Calculated properties

formula; space group; case; functional; result
Be2CuP2N5(1 5 0) surface; C2221, #20; -; r2SCAN; ionisation energy 5.0 eV
WTa2C2; Pnma, #62; compare: mixture; BEEF-vdW; "BEEF-vdW formation energy -0.418 eV/atom; σ(ΔEf) over the BEEF-vdW ensemble 0.157 eV/atom; ensemble spread of the energy of decomposition into competing phases 21 meV atom⁻¹; fraction of the ensemble in which it is lower in energy than the mixture of competing phases 3 %"
ordered Ta0.5Nb0.5C; P63/mmc, #194; -; PBEsol; total magnetic moment per atom 0.0 Bohr magnetons per atom
MgNb8C6As4; P2/m; -; r2SCAN; "D_calc 6.88 g cm⁻³; Fermi-level density of states 0.461 per eV per atom"
ordered ZnGa2Se2.5S1.5; P21, #4; -; G0W0@r²SCAN (with r²SCAN's spin-orbit coupling added); "calculated min. direct gap (G0W0, incl. SOC) 2.70 eV; calculated Eg,dir − Eg (G0W0+SOC) 0.00 eV"
ZnLi2F4; R-3, #148; -; r2SCAN; formation energy -2.9 eV/atom
Ge2As2Te5; P63mc, #186; -; rev-vdW-DF2; calculated Eg 0.0 eV
FeLi3O4; I-43m, #217; -; r²SCAN+U; total magnetic moment per atom 0.0 Bohr magnetons per atom